Formula  System  Theory  Remark  Result
product complex of the gas-phase reaction HfCp2Cl2 + Si(NH2)3 → HfCp2Cl + SiCl(NH2)3  doublet; second reactant: a molecular model of a K centre, which is a threefold Si with an unpaired electron; surface modeled: silicon nitride  ωB97M-V//ωB97X-D3(BJ)  not checked against measurements; strong spin-orbit coupling is left out  enthalpy at 298 K relative to the separated reactants -112.5 kJ/mol
(101) surface of α-cristobalite SiO2 with a single-silanol density of 4.9 nm⁻²  etch step (*O)Si(CH3)3 + HF(g) + NH3(g) → *OH + NH3(g) + SiF(CH3)3(g) (HF breaking the last Si-O back bond, with NH3 as the proton's relay), simulation box with 1.63 nm² in-plane area  r²SCAN+rVV10  other bonds change too; the saddle covers only a later part of the step  Si-F distance at the transition state (a bond that the reaction forms) 1.74 Å; N-H distance at the transition state (a bond that the reaction forms) 1.02 Å; O-H distance at the transition state (a bond that the reaction forms) 1.54 Å; F-H distance at the transition state (a bond that the reaction breaks) 2.69 Å; N-H distance at the transition state (a bond that the reaction breaks) 1.08 Å; Si-O distance at the transition state (a bond that the reaction breaks) 1.95 Å